Computed values

DFT (r2SCAN) run on TiCo2Ga/ZnO(0001) finished: γ_int = -1.77 J m⁻²
r2SCAN + spin-orbit coupling run on lanthanum manganese iron sulfide La3MnFeS7 [P63, no. 173] finished: Mn orbital moment for magnetization along the c axis = 0.007 Bohr magnetons, Fe orbital moment for magnetization along the c axis = 0.034 Bohr magnetons, Mn orbital moment for magnetization along the a axis = 0.007 Bohr magnetons, Fe orbital moment for magnetization along the a axis = 0.034 Bohr magnetons
r2SCAN + spin-orbit coupling run on manganese palladium arsenide MnPdAs [Pnma, no. 62] finished: magnetocrystalline anisotropy constant = 0.34 MJ/m³, MCA energy = 0.10 meV per magnetic atom, anisotropy field Ba = 0.88 T, magnetic hardness parameter = 0.67, BH_max limit = 189 kJ/m³
r2SCAN with HSE06 band edges run on ordered CaZr0.5Ti0.5SiO5 [P-1, no. 2], Al_Ti center, in the growth limit that most favours this defect finished: formation energy (EF = Eg/2) = 0.70 eV